Compound, Case, Functional, 3D migration barrier [eV]
FeB-type titanium monoboride, "migration of the B vacancy, path: the easiest that leads in all three directions", r2SCAN on a learned potential's paths, 5.53
ε-indium(III) sulfide, "interstitial S diffusion, path: the easiest that leads in all three directions", r2SCAN on a learned potential's paths, 0.57